First-principles data

* cubic ZrCu<sub>2</sub>Cd (Fm-3m, No. 225): GGA-PBEsol V/N 16 Å³/atom
* Nb5Ru (P4/mmm): r²SCAN V/N 17 Å³/atom
* rhombohedral CaLaZr<sub>2</sub>O<sub>6</sub> (R32, No. 155): r²SCAN V/N 14 Å³/atom
* Sr2ThAg2S5 (C2/m): SG4 V/N 23 Å³/atom
* B20 RuGe: HSE12s V/N 14 Å³/atom
* tetragonal GaB<sub>2</sub>N<sub>2</sub>P (I-4m2, No. 119), (110)-plane biaxial strain: -1%: r²SCAN V/N 10 Å³/atom
* tetragonal Mg<sub>2</sub>TeS (P-4m2, No. 115): vdW-DF3-opt2 V/N 28 Å³/atom
* orthorhombic Sb<sub>2</sub>O<sub>2</sub>S (Pnnm, No. 58): r²SCAN+D3(BJ)-ATM V/N 17 Å³/atom
* cubic TiCu<sub>2</sub>Si (F-43m, No. 216): GGA-PBEsol V/N 13 Å³/atom
* hexagonal ScHfSnN (P6<sub>3</sub>mc, No. 186): GGA-PBEsol V/N 16 Å³/atom
* BaSr2Cd (I4/mmm): GGA-PBEsol V/N 44 Å³/atom
* HfSnS4 (P2/m): r²SCAN+D3(BJ) V/N 23 Å³/atom